Simulation summary

Calculations on the reaction Ru(C2H5)Cp(CO)2* + O* → Ru(C2H5)Cp(CO)* + CO2* on Ru(0001) precovered with 5.0 O per nm² (lateral cell area: 1.59 nm²) with rev-vdW-DF2 (remark: the barrier may be too low, as DFT didn't follow the whole path; DFT didn't follow the whole path) yield a Ru–C distance in the transition state, breaking bond of 2.01 Å, a C-O bond length in the transition state (forming bond) of 1.70 Å, an imaginary frequency of the transition state (magnitude, rigid slab) of 449 cm^-1, a net QTAIM charge on the adsorbate in the transition state of -1.21 e and a ZPVE correction to the forward barrier height of -0.01 eV. With rev-vdW-DF2, we obtain for the reaction Ru(CH3C(O)CC(CH3)O)(acac)* → Ru(acac)* + CH3C(O)CC(CH3)O* on Al-terminated RuAl(100) (acac: acetylacetonate) (remark: the barrier may be far too high, as the path may not begin at the reactant's lowest pose) a Ru–C distance in the transition state, breaking bond of 3.07 Å, an imaginary frequency of the transition state (magnitude, rigid slab) of 122 cm^-1, a net QTAIM charge on the adsorbate in the transition state of -3.54 e and a ZPVE correction to the forward barrier height of -0.01 eV.